Calculated properties

[PBE+U] AgCoVF₆ (Cmm2, orthorhombic): formation energy from the elements = -2.46 eV atom⁻¹
[MACE-MPA-0 (machine-learned potential)] Li2Fe2PAs (P4mm): formation energy from the elements = -0.54 eV atom⁻¹
[SevenNet-0 (machine-learned potential)] K3LaBr6 (Fm-3m): formation energy from the elements = -1.91 eV atom⁻¹
[PBEsol] TaNbVN3 (P-6) (remark: doubtful: it includes the strain energy of another functional's geometry): formation energy from the elements = -1.26 eV atom⁻¹
[PBEsol] La2CoZrO6 (P4/mmm): formation energy from the elements = -2.85 eV atom⁻¹
[optB88-vdW] SnWTe₈ (P422, tetragonal): formation energy from the elements = 0.14 eV atom⁻¹
[PBE] HgPbO₃ (R32, rhombohedral): formation energy from the elements = -0.57 eV atom⁻¹
[rev-vdW-DF2] CrPtTe₄ (P2/m, monoclinic): formation energy from the elements = -0.24 eV atom⁻¹
[LDA] TiMoC (P3m1, trigonal) (remark: doubtful: it includes the strain energy of another functional's geometry): formation energy from the elements = -0.49 eV atom⁻¹
[MACE-MPA-0 (machine-learned potential)] TiRuO₃ (R3c, rhombohedral): formation energy from the elements = -2.08 eV atom⁻¹
[PBE+D3(BJ)] Cd₂SbI, isolated sheet (remark: doubtful: it includes the strain energy of another functional's geometry): formation energy from the elements = -0.12 eV atom⁻¹
[LDA] TaPbS₂ (P6₃/mmc, hexagonal): formation energy from the elements = -1.04 eV atom⁻¹
[PBE] ZrPd₄AuZn₂ (R3̄m, rhombohedral): formation energy from the elements = -0.50 eV atom⁻¹
[rev-vdW-DF2] ordered Ta₀.₅Nb₀.₅N (Pm, monoclinic) (remark: doubtful: it includes the strain energy of another functional's geometry): formation energy from the elements = -1.41 eV atom⁻¹
[rev-vdW-DF2] InAl₅Sb₆ (P3m1, trigonal): formation energy from the elements = -0.17 eV atom⁻¹
[PBEsol] BiRuO3 (R3c): formation energy from the elements = -1.04 eV atom⁻¹
[PBE] Ta2O5 (Cmmm): formation energy from the elements = -2.84 eV atom⁻¹; vs experimental value: Ta2O5 (phase not stated): formation enthalpy -2040 kJ/mol (298 K)
[PET-OMat-S (machine-learned potential)] Hf₃Cr₃CN₅ (P3m1, trigonal): formation energy from the elements = -0.99 eV atom⁻¹
[PBE] Ru₇Co (Pmmm, orthorhombic): formation energy from the elements = 0.13 eV atom⁻¹
[MACE-MPA-0+D3(BJ) (machine-learned potential)] In2Ga2PAs3 (Pm): formation energy from the elements = -0.24 eV atom⁻¹
[r2SCAN] MgCdPb₂O₄ (Pm, monoclinic): formation energy from the elements = -1.57 eV atom⁻¹
[PBE] Mg₂TiSiO₆ (R3, rhombohedral): formation energy from the elements = -2.77 eV atom⁻¹
[PBEsol] Zr₂VRu₃Si₃ (Amm2, orthorhombic): formation energy from the elements = -0.82 eV atom⁻¹
[PBE] ZnGePSb (Pmm2, orthorhombic): formation energy from the elements = -0.04 eV atom⁻¹
[MS2] Ti₂TaNbO₈ (C2/m, monoclinic) (remark: doubtful: it includes the strain energy of another functional's geometry): formation energy from the elements = -2.93 eV atom⁻¹
[PBE+D3(BJ)] AgCu₂In (Pm, monoclinic): formation energy from the elements = 0.05 eV atom⁻¹
[PBEsol] NaCsClI (P4/mmm, tetragonal): formation energy from the elements = -1.58 eV atom⁻¹
[PET-OMat-S (machine-learned potential)] Ru2ZrN3 (I4/mmm): formation energy from the elements = -0.17 eV atom⁻¹
[r2SCAN] TaNbP2 (P3m1) (remark: doubtful: it includes the strain energy of another functional's geometry): formation energy from the elements = -0.21 eV atom⁻¹
[PET-OMat-S (machine-learned potential)] WSn₂S₃Se₃ (P3m1, trigonal) (remark: doubtful: it includes the strain energy of another functional's geometry): formation energy from the elements = -0.27 eV atom⁻¹
[PBEsol] GeRuSe₄ (Cmmm, orthorhombic) (remark: doubtful: it includes the strain energy of another functional's geometry): formation energy from the elements = 0.01 eV atom⁻¹
[SevenNet-l3i5 (machine-learned potential)] CdZn4Se3Te2 (R3m): formation energy from the elements = -0.57 eV atom⁻¹